crystal & system & method & remark & result \\
\hline
amorphous SiO$_2$ slab bearing 4.1 OH per square nanometer of surface & band of the bend of OH bonded to Si (mixed with the torsion of OH bonded to Si; symmetric N-C stretch of CH3 bonded to N; the 3rd highest in wavenumber of 3 such; one mode per cell) at the reacting site after the step O-H* + SiMe2(NMe2)2 → O-SiMe(NMe2)2* + CH4, in-plane cell area of 1.5 nm² & r²SCAN+rVV10 & one small patch, and a learned potential made the glass; the product may have lower forms & share of the named motion in the band 37 % \\
SiHCl$_3$ on the fluorinated anatase TiO$_2$(101) surface, terminal F 5.2 nm⁻², bridging F 5.2 nm⁻² & intact molecule, surface coverage 0.86 nm^-2 & RPBE-D3//r²SCAN+rVV10 & not checked against measurements & adsorption energy (negative if bound) -0.33 eV \\
Rh at the coincidence interface of Cu(111) with β-Si3N4(0001) & most stable interstitial site, one solute atom per 0.50 nm², matched at 9:1 surface cells, rotated by 0°, Si3N4 strained by -0.3% and -0.3% & DFT-r2SCAN & not checked against measurements; an idealized interface, with no sites tried inside the Si3N4 & segregation energy from a substitutional site in bulk Cu (negative if bound) 0.65 eV \\
aminated monoclinic HfO2(001), with 3.8 bridging NH2 and 3.8 bridging OH per nm² & O atom (in C5HF6O2; bonded to C, and to Hf of the surface) of reacted hexafluoroacetylacetone (enol) (split into C5HF6O2 (on Hf) and H (on O)), coverage 0.95 per nm² & PBEsol ΔSCF on r²SCAN+rVV10 geometries & not checked against measurements; the surface is metastable, as it has a lower form; other products may be lower & core-level O 1s binding-energy shift (relative to O bonded to C in gaseous Hhfac) -2.54 eV \\
m-Hf$_{0.5}$Zr$_{0.5}$O$_2$ (space group P21/c) with substitutional La at 6.25% and Y at 6.25% of cation sites plus charge-compensating vacancies at 3.12% of O sites & fully relaxed Hf$_{14}$Zr$_{14}$La$_2$Y$_2$O$_{62}$ supercell, one special quasi-random structure & DFT-PBEsol & - & mean static permittivity (at fixed strain) 20.5; lowest principal static permittivity (at fixed strain) 17.5; middle principal static permittivity (at fixed strain) 21.3; highest principal static permittivity (at fixed strain) 22.5 \\
otherwise H-covered Si(001)-2×1 & band of the antisymmetric deformation of SiH3 bonded to Si (2 modes per cell) at the reacting site after the step SiH3Cl(g) → SiH3* + Cl* (at the two atoms of one dimer (bare Si and bare Si)), 2.4 nm² cell & r²SCAN+rVV10 & the product may have lower forms & harmonic wavenumber (intensity-weighted mean) 936 cm-1; harmonic wavenumber with D in place of H 670 cm-1 \\
hydroxylated α-Al$_2$O$_3$(0001) surface with 15.3 bridging OH groups per nm² & band of the bend of OH bonded to three Al (the lower in wavenumber of 2 such; one mode per cell) at the reacting site after the step O-SiMe3* + Al2Me6 → O-Al2Me5* + SiMe4 (earlier: SiMe3(NMe2) binds at O-H and loses NMe2 as HNMe2), in-plane cell area of 1.4 nm² & r²SCAN+rVV10 & such values missed their lab check in r2SCAN+rVV10; the product may have lower forms; less sure, as it couples to atoms that were held & harmonic wavenumber 852 cm-1 \\
NH$_2$(ads) on (Al,Co)-terminated CoAl(110) with I preadsorbed at 3.3 nm⁻² & in-plane cell area 0.91 nm² & r²SCAN+rVV10//rev-vdW-DF2 & the same calculation in rev-vdW-DF2 missed its lab check on clean surfaces; the slab's lower magnetic state isn't used & formation energy (against NH3(g) and H2(g)) -0.91 eV; change in adsorption energy from the clean surface (positive if weaker) -0.18 eV \\